At the PBEsol level, the Ga_Si defect in Cu₄NiS₇Si₂ (space group P1) (1-in-4 replacement) shows a lattice constant a of 5.201 Å, a lattice constant b of 6.288 Å, a lattice constant c of 8.073 Å, a mean distance from the doped site to its 4 nearest neighbours of 2.287 Å and a change in volume per atom of 0.900 %. According to r2SCAN, the Sb_Sn defect in C₂MgSnTi₄ (space group P6̄m2) (1-in-4 replacement) has a lattice constant a of 3.142 Å, a lattice constant c of 14.24 Å, a mean distance from the doped site to its 12 nearest neighbours of 3.041 Å and a change in volume per atom of 0.048 %. At the r2SCAN level, Al₂InN₄Sc (space group P3m1) shows a lattice constant a of 3.308 Å and a lattice constant c of 21.37 Å. According to r2SCAN, Sc substituting for Hf in HfPtGa (space group P-62c) (1 in 12) has a lattice constant a of 7.143 Å, a lattice constant c of 7.009 Å, a mean distance from the doped site to its 15 nearest neighbours of 3.097 Å and a change in volume per atom of 0.040 %.